Simulation summary

* Y6Pd2Zn in Immm: r²SCAN unscreened Drude plasma energy 1.68 eV, smallest eigenvalue of the unscreened plasma frequency tensor 1.40 eV, energy of the lowest plasmon mode 11.87 eV, localized surface plasmon resonance quality factor −ε1/ε2 at 633 nm 0.19, solar-weighted absorptance of an optically thick sample 42 %, light transmittance τv of a 10 nm layer 27 %
* monoclinic Hf4ZrMo in #12: r²SCAN theoretical band gap with SOC 0.00 eV
* tetragonal Ti2RhIn in #123: r²SCAN plasma energy ħω_p 3.14 eV, root mean square (RMS) electron velocity on the Fermi surface 2.51 ×10⁵ m/s, product of electrical resistivity ρ and carrier mean free path λ 13.9 ×10⁻¹⁶ Ω m², lowest plasma frequency ωp 2.58 eV, Drude plasma energy (maximum over directions) 3.39 eV, figure of merit ρλ along the optimal transport axis 11.6 ×10⁻¹⁶ Ω m²
* FeTiWO6 in P42nm: r²SCAN+U average volume of iron atoms by Bader partitioning 9.2 Å³, average volume of titanium atoms by Bader partitioning 6.8 Å³, average volume of tungsten atoms by Bader partitioning 8.5 Å³, average volume of oxygen atoms by Bader partitioning 12.4 Å³